Computed values

Fr3CuAg2P2 [C2/m] by GGA-PBEsol -> calculated direct band gap 1.198 eV
FeCo4Pt8 [C2/m], at 8 gigapascals by GGA-PBEsol -> lattice parameter a 8.372 angstrom, unit-cell edge length b 3.752 angstrom, lattice parameter c 10.94 angstrom, mass density 17.96 g/cc, average nearest-neighbour interatomic distance 2.591 angstrom, mean distance between the platinum site and the 12 closest atoms 2.657 angstrom